Computed values

[ωB97M-V//ωB97X-D3(BJ)] gas-phase reaction Ru(C2H5)Cp(CO)2 + HOSiH2OSiH2OH → Ru(OSiH2OSiH2OH)Cp(CO)2 + C2H6, second reactant: a molecular model of a pair of neighbouring silanols; surface modeled: silica (remark: not checked against measurements): enthalpy change from reactants to products at 298 K = -32.3 kJ/mol, molar Gibbs energy change on reaction at 100 °C and a pressure of 1 bar = -12.0 kJ/mol, molar Gibbs energy change on reaction at 200 °C and a pressure of 1 bar = -6.3 kJ/mol, molar Gibbs energy change on reaction at 300 °C and a pressure of 1 bar = -0.4 kJ/mol, molar Gibbs energy change on reaction at 400 °C and a pressure of 1 bar = 5.6 kJ/mol
[DFT-r2SCAN] an O vacancy holding one H in amorphous InGaZnO4 (cooled at 3 K/ps), mean over sites (remark: a learned potential made the glass; not checked against measurements; leaves out levels buried in the valence band, so may be too shallow; some of its traps are shallow in r2SCAN, and may ionise in a larger cell): occupied Kohn–Sham defect level relative to the CBM, q = -1 = -0.39 eV
[PBEsol ΔSCF on r2SCAN+rVV10 geometries] bare NiSi (010) substrate (Pnma axes, b < a, c), surface Si atom (bonded to 4 Ni and Si, and to S of the adsorbate; level with the adsorbate-free surface's top heavy atom) beside intact adsorbed COS, adsorption density 0.89 nm⁻² (remark: its lab check passed, but had no case like this; the thin slab distorts; the surface is metastable, as it has a lower form): Si 2p3/2 binding energy (referenced to the Fermi level, calibrated to one measured line) = 99.72 eV, Si 2p3/2 BE shift from the substrate signal = -0.05 eV
[rev-vdW-DF2] amorphous SiO2 with 4.1 OH per nm², band of the antisymmetric Si-O stretch of O bonded to two Si (one mode per cell) at the reacting site after the step O-SiHCl2* + H2O → O-SiHCl(OH)* + HCl (earlier: SiHCl3 binds at O-H and loses Cl as HCl), 1.5 nm² cell (remark: not checked against measurements; one small patch, and a learned potential made the glass; the product may have lower forms): infrared intensity per cell for polarization perpendicular to the surface = 260 km/mol
[r2SCAN+rVV10] short-circuited Au(001)/BaTiO₃(001)/Au(001) capacitor with a tetragonal P4mm film, 17 cation planes thick, ending in BaO, fcc Au strained to fit the film, abrupt single-domain model, at the interface that the polarization points away from (remark: not checked against measurements): height of the first electrode layer above the film's outermost cations = 2.79 angstrom, interface-plane rumpling on the electrode side = 0.65 angstrom, QTAIM charge per unit area on the closer half of the electrode = -0.06 e/nm², mean Bader charge on the outermost oxygen atoms of the film = -1.24 e, maximum vertical offset Δz of the film's O from its outermost cations (positive toward the electrode) = 0.18 angstrom
[scalar-relativistic ωB97M-V] pair of neutral Se and Te atoms in vacuum, lowest-lying state found, unrestricted orbitals (remark: unlike r2SCAN's): number of spin-up minus spin-down electrons with the atoms 0.35 Å apart = 2, number of spin-up minus spin-down electrons with the atoms 0.4 Å apart = 2, number of spin-up minus spin-down electrons with the atoms 0.5 Å apart = 2, number of spin-up minus spin-down electrons with the atoms 0.6 Å apart = 2
[PBE0-D3(BJ)//ωB97X-D3(BJ)] the gas-phase dissociative electron attachment e⁻ + SiH2(OSiH3) → SiH(OSiH3) + H⁻ (remark: not checked against measurements): 0 K thermochemical threshold energy = 1.93 eV
[PBE0-D3(BJ)//ωB97X-D3(BJ)] gaseous Ta(CF3)F4, name: tetrafluoro(trifluoromethyl)tantalum (remark: not checked against measurements): ionisation energy (vertical) = 11.90 eV, adiabatic IP = 9.68 eV, EA_vert = 0.72 eV, adiabatic electron affinity EA_ad = 1.77 eV, vertical electron detachment energy of the anion = 3.08 eV
[DFT-r2SCAN] Re segregated to the coincidence interface between Mo(110) and body-centered cubic Ta(110), Γ = 1/0.63 atoms/nm², 9:8 interface supercell, twisted by 19.5°, Ta lattice strained 1.1% and 1.1% (remark: this method missed its lab check; an idealized interface, with no sites tried inside the Ta; an atom of the conductor has entered the other material): Rice-Wang ΔW_sep per solute, solute retained on the cleaved Ta surface (< 0 embrittling) = 0.27 eV, ΔW_sep (solute on the Ta fracture surface) = 0.07 J m⁻²
[rev-vdW-DF2] pristine (111) facet of Ag, ordered monolayer of the thiol C18H38S (R-SH → RS* + ½ H2, R = octadecyl), molecular coverage 4.63 nm⁻², 1 per periodic cell (remark: without the metal adatoms that real thiolates bind): number of gauche defects in the tails = 0 per cell, average number of bonds anchoring the adsorbate to the surface = 2 per molecule, avg. bond length, adsorbate S to substrate Ag = 2.53 angstrom
[PBEsol on HSE06 geometries] zircon-type ZrSiO₄, N-for-O substitution, charge 0, spin 1/2, about Cs symmetry, nucleus: O with 1 Si at 1.63 Å and 2 Zr at 2.13 to 2.29 Å, 2.83 Å from the atom with the most spin, mean of 2 alike: ¹⁷O hyperfine coupling (Axx + Ayy + Azz)/3 = -6.74 MHz, axial component of the ¹⁷O hyperfine tensor, (A∥ − A_iso)/2 = -4.89 MHz, Voronoi spin population of the atom = 0.030 electrons
[HSE06 ΔSCF] SiO2 on Si(110), Si atom (bonded to 3 O at 1.62 to 1.64 Å and 1 Si at 2.41 Å; 1.2 Å from the defect's centre; 2.6 Å into the amorphous SiO2 from the interface) at an O vacancy (charge 0; 3.4 Å into the amorphous SiO2 from the interface) in a stack (remark: atoms' shifts narrowly missed their lab check; one small model of the interface; the frozen core made Si's shifts 12% too large in test molecules; includes this model's interface dipole): Si 2p binding energy shift with respect to the average in the interior of defect-free silicon = 3.09 eV